Computed values

RPBE predicts that a regular indium–oxygen bond near the interface of Al₂O₃ on cation-terminated In₀.₅Ga₀.₅As(001) (0.5 Å into the amorphous Al2O3 from interface 1, the upper cation-terminated (001) face of In0.5Ga0.5As against Al2O3, total charge 0, reaction: In-O + H2O → In-OH + H-O) (remark: one path at one site in one model; not checked against measurements) has an initial-state energy, EIS, with the lone neutral site and H₂O in the gas phase as the energy zero of 1.09 eV and an ETS relative to neutral site + H₂O(g) of 1.55 eV. r2SCAN+rVV10 predicts that a regular Si-O bond near the interface of SiO2 on Si(001) (0.5 Å into the Si from interface 1, total charge 0, reaction: Si-O + H2O → Si-OH + H-O) (remark: one path at one site in one model; not checked against measurements) has an initial-state energy, EIS, with the lone neutral site and H₂O in the gas phase as the energy zero of -0.46 eV, an ETS relative to neutral site + H₂O(g) of 1.03 eV and a final-state energy on the reaction path, measured from the unreacted neutral site and isolated H₂O of 0.27 eV. RPBE predicts that an O vacancy near the interface of amorphous SiO2 on monolayer MoS2 (3.2 Å into the amorphous SiO2 from interface 1, total charge 0, reaction: Si-Si + H2O → Si-OH + H-Si) (remark: one path at one site in one model; an end point may not be fully relaxed; may include a change elsewhere in the stack; the reactants have a lower arrangement; not checked against measurements) has an initial-state energy, EIS, with the lone neutral site and H₂O in the gas phase as the energy zero of 0.15 eV. r2SCAN+rVV10 predicts that an O vacancy near the interface of HfO2/SiO2 on Si0.5Ge0.5(001) strained to Si (1.1 Å into the amorphous SiO2 from interface 1, the upper (001) face of Si0.5Ge0.5 against SiO2, total charge 0, reaction: Si-Si + H2O → Si-OH + H-Si) (remark: one path at one site in one model; may include a change elsewhere in the stack; not checked against measurements) has an initial-state energy, EIS, with the lone neutral site and H₂O in the gas phase as the energy zero of -0.46 eV, an ETS relative to neutral site + H₂O(g) of 0.03 eV and a final-state energy on the reaction path, measured from the unreacted neutral site and isolated H₂O of -2.60 eV. HSE gives V_O near the interfaces of SiO₂ on polar-terminated GaN (3.0 Å into the amorphous SiO2 from interface 1, the Ga face, (0001), of GaN against SiO2, total charge 0, reaction: Si-Si + H2O → Si-OH + H-Si) (remark: one path at one site in one model; may include a change elsewhere in the stack; not checked against measurements) an initial-state energy, EIS, with the lone neutral site and H₂O in the gas phase as the energy zero of -0.52 eV, an ETS relative to neutral site + H₂O(g) of 0.58 eV and a final-state energy on the reaction path, measured from the unreacted neutral site and isolated H₂O of -1.21 eV.